First-principles data

beta-silicon nitride, complex of a substitutional Mg impurity at the Si site and a N vacancy, charge 0, spin 1/2, on the N site with 3 Si at a mean 1.73 Å, about Cs symmetry, nucleus: N with 3 Si at 1.69 to 1.76 Å, 3.76 Å from the atom with the most spin, mean of 2 alike | HSE06 (remark: this charge is never the stable one) | nitrogen-14 hyperfine interaction tensor eigenvalue closest to zero 4.20 MHz | intermediate-magnitude principal value of the ¹⁴N hyperfine tensor 4.28 MHz | A(¹⁴N) principal value (largest in magnitude) 9.32 MHz | core spin-polarisation contribution to the ¹⁴N Fermi contact term -1.45 MHz